First-principles data

formula & case & functional & remark & result \\
\hline
(101)-oriented alpha-cristobalite SiO2 with 4.9 Q3 Si-OH surface sites per nm² & band of the Mo-O stretch of O bonded to Mo (one mode per cell) at the reacting site after the step O-MoOCl3* + NH3 → O-MoOCl2(NH2)* + HCl (earlier: MoOCl4 binds at O-H and loses Cl as HCl), computational cell 1.6 nm² in area & rev-vdW-DF2 & such values missed their lab check in r2SCAN+rVV10; the product may have lower forms & harmonic wavenumber 1029 cm-1 \\
clean (2 × 1) Si(001) surface & band of the umbrella of CH3 bonded to Ge (one mode per cell) at the reacting site after the step GeH3CH3(g) → GeH2CH3* + H* (at the two atoms of one dimer (bare Si and bare Si)), computational cell 2.4 nm² in area & rev-vdW-DF2 & the product may have lower forms & harmonic wavenumber 1216 cm-1 \\
hydroxylated (-111)-oriented monoclinic HfO2 surface with 2.3 × 10¹⁴ terminal and 2.3 × 10¹⁴ bridging OH per cm² & band of the bend of OH bonded to two Hf (the 2nd highest in wavenumber of 4 such; one mode per cell) at the reacting site before the step O-H* + O-MoO2Cl* → (O)2MoO2* + HCl (earlier: MoO2Cl2 binds at O-H and loses Cl as HCl), computational cell 1.3 nm² in area & r2SCAN+rVV10 & such values missed their lab check in r2SCAN+rVV10; other bonds also changed, which the equation doesn't show & harmonic wavenumber 882 cm-1; harmonic wavenumber with D in place of H 647 cm-1 \\
(0001)-oriented β-Si3N4 with 6.0 NH2 and 6.0 NH surface species per nm² & band of the Si-N stretch of NH2 bonded to Si (mixed with the motion of the slab's own bonds; 5 modes per cell) at the reacting site before the step N-H* + Hf(NMe2)4 → N-Hf(NMe2)3* + HNMe2, computational cell 1.5 nm² in area & rev-vdW-DF2 & such values missed their lab check in r2SCAN+rVV10 & harmonic wavenumber (intensity-weighted mean) 809 cm-1 \\